We ran HISS on the (001) surface of HfB (Cmcm) (6.4 Å film) and found that its E_vac − EF is 3.17 eV. When a sheet of VSnS4 (Pmn21) (1 layer) is calculated with BEEF-vdW (remark: doubtful), the E_vac − EF is 6.23 eV.